{"compound": "cubic SiC", "space_group": "No. 216", "system": "C interstitial at the C-terminated core of the Lomer dislocation (pure edge), Burgers vector 1/2⟨110⟩, line along ⟨110⟩, glide plane (001), core structure: 5/7 ring, one defect per 12.3 Å of line", "method": "HSE06 on r2SCAN geometries", "remark": "the same calculation in r2SCAN missed its lab check in Si; may be much too strong, as the cell's other dislocations add to the shear; the crystal between the cell's cores is strongly sheared", "defect–dislocation interaction energy, attraction counted as positive, Fermi energy 0.34 eV above the valence band edge [eV]": 2.78, "defect–dislocation interaction energy, attraction counted as positive, Fermi energy 2.18 eV above the valence band edge [eV]": 3.35}
{"compound": "cubic GaAs", "space_group": "No. 216", "system": "Zn in an interstitial site at the As core of the sessile vacancy-type Frank partial, b = 1/3⟨111⟩, ξ = ⟨110⟩, SF plane (111), best core geometry from the search, supercell length 16.0 Å per defect along the line", "method": "r²SCAN", "remark": "this method missed its lab check in Si", "binding energy to the dislocation (positive = attractive) for a mid-gap Fermi level, charge state 0 at the core and +2 in the bulk [eV]": 2.29, "E_b to the dislocation (q = +2, E_b > 0 attractive) [eV]": 1.94, "E_b to the dislocation (q = +1, E_b > 0 attractive) [eV]": 2.08, "E_b to the dislocation (q = 0, E_b > 0 attractive) [eV]": 2.44}